First-principles data

| Crystal | Space group | Theory | Theoretical band gap [eV] |
|---|---|---|---|
| Fe5PdNi6 | Cmmm | PBEsol+DMFT | 0.00 |